First-principles data

Crystal; Space group; Functional; Calculated lowest direct bandgap [eV]
Na2WO4; Fddd; hybrid DFT (HSE06); 5.98
HgI4Pb; P1; hybrid DFT (HSE06); 2.62